Formula  Case  Functional  Remark  Result
hydroxylated monoclinic ZrO2(-111), with 4.5 bridging OH per nm²  Cl atom (bonded to Si) of intact adsorbed SiCl4, coverage 0.75 per nm²  r²SCAN ΔSCF on r²SCAN+rVV10 geometries  its lab check passed, but had no case like this; partly dissociated, with a bond stretched by over 18%; a bond of the surface opens  core-level Cl 2p3/2 binding energy (from the vacuum level of the adsorbate-free surface, calibrated to one measured line) 203.24 eV
Co(0001) (clean surface)  Cl atom (bonded to W, and to 2 Co of the surface; one of 3 alike) of intact adsorbed WCl5, coverage 1.19 per nm²  r²SCAN ΔSCF on r²SCAN+rVV10 geometries  its lab check passed, but had no case like this  core-level Cl 2p3/2 binding energy (from the Fermi level, calibrated to one measured line) 199.05 eV
clean rutile TiO2(110) surface  Cl atom (bonded to Ti of the surface) of reacted SiMe3Cl (split into C3H9Si (on O) and Cl (on Ti)), coverage 0.87 per nm²  r²SCAN ΔSCF on r²SCAN+rVV10 geometries  its lab check passed, but had no case like this; other products may be lower  core-level Cl 2p3/2 binding energy (from the vacuum level of the adsorbate-free surface, calibrated to one measured line) 203.90 eV
fluorinated monoclinic HfO2(001), with 7.6 bridging F per nm²  Cl atom (bonded to Cl, and to Hf of the surface) of intact adsorbed Cl2, coverage 0.95 per nm²  PBEsol ΔSCF on r²SCAN+rVV10 geometries  its lab check passed, but had no case like this; one of several forms of this termination; the surface is metastable, as it has a lower form; less sure, as electrons probably drifted into a level that the hole pulls down  core-level Cl 2p3/2 binding energy (from the vacuum level of the adsorbate-free surface, calibrated to one measured line) 206.77 eV
bare NiSi(010), in the setting Pnma, whose b is the shortest axis  Cl atom (bonded to Ge, and to Ni of the surface; one of 2 alike) of intact adsorbed GeCl4, coverage 0.89 per nm²  PBEsol ΔSCF on r²SCAN+rVV10 geometries  its lab check passed, but had no case like this; the thin slab distorts; the surface is metastable, as it has a lower form; partly dissociated, with a bond stretched by over 18%; at best metastable, as a reacted form is lower  core-level Cl 2p3/2 binding energy (from the Fermi level, calibrated to one measured line) 197.99 eV
Ir(111) (clean surface)  Cl atom (in Cl3Ti; bonded to Ti) of the adsorbed product of the step TiCl4 → TiCl3* + Cl*, coverage 0.98 per nm²  PBEsol ΔSCF on r²SCAN+rVV10 geometries  its lab check passed, but had no case like this; the product may have lower forms  core-level Cl 2p3/2 binding energy (from the Fermi level, calibrated to one measured line) 198.14 eV
Pd(111) (clean surface)  Cl atom (in Cl4W; bonded to W) of the adsorbed product of the step WCl5 → WCl4* + Cl*, coverage 0.95 per nm²  r²SCAN ΔSCF on r²SCAN+rVV10 geometries  its lab check passed, but had no case like this; the product may have lower forms  core-level Cl 2p3/2 binding energy (from the Fermi level, calibrated to one measured line) 198.08 eV
bare (10-10) face of beta-Si3N4  Cl atom (bonded to H, and to Si of the surface) of intact adsorbed HCl, coverage 0.76 per nm²  r²SCAN ΔSCF on r²SCAN+rVV10 geometries  its lab check passed, but had no case like this; at best metastable, as a reacted form is lower; less sure, as electrons probably drifted into a level that the hole pulls down  core-level Cl 2p3/2 binding energy (from the vacuum level of the adsorbate-free surface, calibrated to one measured line) 208.15 eV
hydroxylated β-Ga2O3(010) surface with 5.8 terminal and 5.8 bridging OH groups per nm²  Cl atom (in Cl5Si2; bonded to Si; one of 4 alike) of the adsorbed product of the step O-H* + Si2Cl6 → O-Si(SiCl3)Cl2* + HCl (SiCl3 = trichlorosilyl), coverage 0.73 per nm²  r²SCAN ΔSCF on r²SCAN+rVV10 geometries  its lab check passed, but had no case like this; the product may have lower forms  core-level Cl 2p3/2 binding energy (from the vacuum level of the adsorbate-free surface, calibrated to one measured line) 204.99 eV
hydroxylated (0001) surface of wurtzite ZnO with 5.6 bridging OH groups per nm²  Cl atom (in Cl2HSi; bonded to Si; Cl-Si 2.11 Å) of reacted SiHCl3 (split into Cl2HSi (on O) and Cl (on Zn)), coverage 0.92 per nm²  r²SCAN ΔSCF on r²SCAN+rVV10 geometries  its lab check passed, but had no case like this; the slab has an unscreened polarization field; the slab's own field lowers the top's lines by roughly 0.2 eV against the substrate's; other products may be lower  core-level Cl 2p3/2 binding energy (from the vacuum level of the adsorbate-free surface, calibrated to one measured line) 203.35 eV
amorphous Al2O3 with 7.2 OH per nm²  Cl atom (in Cl3Ti; bonded to Ti; one of 3 alike) of the adsorbed product of the step O-H* + TiCl4 → O-TiCl3* + HCl, coverage 0.90 per nm²  PBEsol ΔSCF on r²SCAN+rVV10 geometries  its lab check passed, but had no case like this; one small patch, and a learned potential made the glass; the surface is metastable, as it has a lower form; the product may have lower forms  core-level Cl 2p3/2 binding energy (from the vacuum level of the adsorbate-free surface, calibrated to one measured line) 204.11 eV
W(110) (clean surface)  Cl atom (bonded to Si, and to W of the surface; one of 4 alike) of intact adsorbed Si2Cl6, coverage 0.88 per nm²  RPBE ΔSCF on r²SCAN+rVV10 geometries  its lab check passed, but had no case like this; at best metastable, as a reacted form is lower  core-level Cl 2p3/2 binding energy (from the Fermi level, calibrated to one measured line) 200.42 eV
bare bixbyite Y2O3(111)  Cl atom (bonded to Mo, and to Y of the surface; Cl-Mo 2.67 Å, Cl-surface Y 2.77 Å) of intact adsorbed MoO2Cl2, coverage 0.52 per nm²  PBEsol ΔSCF on r²SCAN+rVV10 geometries  its lab check passed, but had no case like this; partly dissociated, with a bond stretched by over 18%; at best metastable, as a reacted form is lower  core-level Cl 2p3/2 binding energy (from the vacuum level of the adsorbate-free surface, calibrated to one measured line) 203.44 eV
Cl-covered Si(100)-p(2×1) with all dimers doubly occupied (one Cl per dimer Si)  Cl atom (in AlCl2; bonded to Al; one of 2 alike) of reacted AlMeCl2 (split into AlCl3 (with Cl from the slab, with no bond to the surface) and CH3 (on Si)), coverage 0.85 per nm²  PBEsol ΔSCF on r²SCAN+rVV10 geometries  its lab check passed, but had no case like this; other products may be lower  core-level Cl 2p3/2 binding energy (from the vacuum level of the adsorbate-free surface, calibrated to one measured line) 204.91 eV
Ti(0001) (clean surface)  Cl atom (in Cl2Hf; bonded to Hf, and to 2 Ti of the surface; one of 2 alike) of reacted HfCl4 (split into Cl2Hf (on Ti) and 2 × Cl (on Ti)), coverage 0.84 per nm²  RPBE ΔSCF on r²SCAN+rVV10 geometries  its lab check passed, but had no case like this; other products may be lower  core-level Cl 2p3/2 binding energy (from the Fermi level, calibrated to one measured line) 199.75 eV
clean Cu2O(111)  Cl atom (bonded to Cu of the surface) of reacted SiCl4 (split into Cl3Si (on Cu and O) and Cl (on Cu)), coverage 0.81 per nm²  HSE06 ΔSCF on r²SCAN+rVV10 geometries  its lab check passed, but had no case like this; another termination may be more stable; the surface is metastable, as it has a lower form; includes a rearrangement of the slab; other products may be lower  core-level Cl 2p3/2 binding energy (from the vacuum level of the adsorbate-free surface, calibrated to one measured line) 203.05 eV
Ta(110) (clean surface)  Cl atom (bonded to 3 Ta of the surface) of the adsorbed product of the step HfCl4 → HfCl3* + Cl*, coverage 0.81 per nm²  r²SCAN ΔSCF on r²SCAN+rVV10 geometries  its lab check passed, but had no case like this; the product may have lower forms  core-level Cl 2p3/2 binding energy (from the Fermi level, calibrated to one measured line) 199.73 eV
bare cubic TaN(100), distorted  Cl atom (bonded to Ta of the surface) of reacted GaCl3 (split into Cl2Ga (on Ta) and Cl (on Ta)), coverage 0.65 per nm²  RPBE ΔSCF on r²SCAN+rVV10 geometries  its lab check passed, but had no case like this; the thin slab distorts; the surface is metastable, as it has a lower form; the slab is probably too thin, so it may be 0.4 eV off; other products may be lower  core-level Cl 2p3/2 binding energy (from the Fermi level, calibrated to one measured line) 198.42 eV
NH-terminated TiN(111) (1 ML of NH on the sites of the next N layer)  Cl atom (no bond to the surface; accepting 3 H bonds from N) of reacted HCl (split into Cl (with no bond to the surface) and H (on N)), coverage 1.08 per nm²  PBEsol ΔSCF on r²SCAN+rVV10 geometries  its lab check passed, but had no case like this; an idealized termination; other products may be lower  core-level Cl 2p3/2 binding energy (from the Fermi level, calibrated to one measured line) 197.11 eV
silanol-terminated SiO2 (α-cristobalite, (101) face) with 4.9 single ≡Si–OH sites per nm²  Cl atom (in C3H9ClSbSeSi; bonded to Sb) of the adsorbed product of the step O-SbCl2* + Se(SiMe3)2 → O-SbCl(Se(SiMe3))* + SiMe3Cl (earlier: SbCl3 binds at O-H and loses Cl as HCl), coverage 0.61 per nm²  HSE06 ΔSCF on r²SCAN+rVV10 geometries  its lab check passed, but had no case like this; the product may have lower forms; less sure, as electrons probably drifted into a level that the hole pulls down  core-level Cl 2p3/2 binding energy (from the vacuum level of the adsorbate-free surface, calibrated to one measured line) 204.43 eV
bare MgO(100)  Cl atom (in Cl3Si; bonded to Si; Cl-Si 2.11 Å) of the adsorbed product of the step Si2Cl6 → SiCl3* + SiCl3* (SiCl3 = trichlorosilyl), coverage 0.71 per nm²  HSE06 ΔSCF on r²SCAN+rVV10 geometries  its lab check passed, but had no case like this; the product may have lower forms  core-level Cl 2p3/2 binding energy (from the vacuum level of the adsorbate-free surface, calibrated to one measured line) 202.97 eV
H-terminated Si0.5Ge0.5(100)-(2×1) (one H per dimer atom)  Cl atom (in Cl3In; bonded to In; one of 2 alike) of reacted InCl3 (inserted into a surface Ge-Si bond), coverage 0.82 per nm²  PBEsol ΔSCF on r²SCAN+rVV10 geometries  its lab check passed, but had no case like this; one random arrangement of the alloy; other products may be lower  core-level Cl 2p3/2 binding energy (from the vacuum level of the adsorbate-free surface, calibrated to one measured line) 202.71 eV
AlN(0001) slab with a mixed top termination of 75% Al–OH and 25% Al–H2O  Cl atom (no bond to the surface; accepting 3 H bonds from O) of reacted SiH2Cl2 (split into ClH2Si (on O) and Cl (with no bond to the surface)), coverage 1.00 per nm²  PBEsol ΔSCF on r²SCAN+rVV10 geometries  its lab check passed, but had no case like this; the slab has an unscreened polarization field; the surface is metastable, as it has a lower form; the slab's own field lowers the top's lines by roughly 0.55 eV against the substrate's; other products may be lower  core-level Cl 2p3/2 binding energy (from the vacuum level of the adsorbate-free surface, calibrated to one measured line) 202.45 eV
bare Cu(111)  Cl atom (bonded to Si, and to Cu of the surface; one of 2 alike) of intact adsorbed SiCl3, coverage 1.14 per nm²  PBEsol ΔSCF on r²SCAN+rVV10 geometries  its lab check passed, but had no case like this  core-level Cl 2p3/2 binding energy (from the Fermi level, calibrated to one measured line) 198.96 eV
bare GaAs(110)  Cl atom (bonded to Zr, and to Ga of the surface; one of 2 alike) of intact adsorbed ZrCl4, coverage 0.74 per nm²  HSE06 ΔSCF on r²SCAN+rVV10 geometries  its lab check passed, but had no case like this  core-level Cl 2p3/2 binding energy (from the vacuum level of the adsorbate-free surface, calibrated to one measured line) 203.83 eV
bare Ge(100), with buckled dimers (p(2×2))  Cl atom (bonded to Ge of the surface) of reacted PCl3 (split into Cl2P (on Ge) and Cl (on Ge)), coverage 0.78 per nm²  HSE06 ΔSCF on r²SCAN+rVV10 geometries  its lab check passed, but had no case like this; other products may be lower  core-level Cl 2p3/2 binding energy (from the vacuum level of the adsorbate-free surface, calibrated to one measured line) 203.05 eV
Mo(110) surface with a 1/2 ML (2×1) oxygen overlayer in threefold sites  Cl atom (bonded to 3 Mo of the surface) of reacted WCl5 (split into Cl4W (on Mo and O) and Cl (on Mo)), coverage 0.89 per nm²  r²SCAN ΔSCF on r²SCAN+rVV10 geometries  its lab check passed, but had no case like this; other products may be lower  core-level Cl 2p3/2 binding energy (from the Fermi level, calibrated to one measured line) 198.87 eV
Ta2O5 (amorphous, 4.7 surface OH per nm²)  Cl atom (bonded to Hf; accepting an H bond from O; one of 3 alike) of intact adsorbed HfCl4, coverage 0.79 per nm²  PBEsol ΔSCF on r²SCAN+rVV10 geometries  its lab check passed, but had no case like this; one small patch, and a learned potential made the glass; the surface is metastable, as it has a lower form  core-level Cl 2p3/2 binding energy (from the vacuum level of the adsorbate-free surface, calibrated to one measured line) 203.09 eV